{"formula": "Sr5Ca2", "sg": "C2/c, no. 15", "case": "(001) slab, 5.3 Å thick film", "xc": "PBEsol", "specific surface energy [J/m^2]": 0.5}